DFT results

Calculations on the (100) surface of monoclinic NiCu₅ (#12) (film 8.2 angstroms in thickness) with r2SCAN+rVV10 yield a density of states within about 0.2 eV of the Fermi energy of 0.431 states/eV per atom.